DFT results

Formula	System	Method	Smallest Co-Rh spacing around the Co solute [Å]	net atomic charge of the Co solute (Bader) [e]	Hirshfeld spin moment of the Co solute [Bohr magnetons]	Cobalt solute atomic volume from Voronoi analysis [Å3]
Co at the Σ9 (221)[1-10] symmetric tilt grain boundary in fcc Rh	most stable site, one solute atom per 0.87 nm²	DFT-r2SCAN	2.43	0.42	2.13	13.4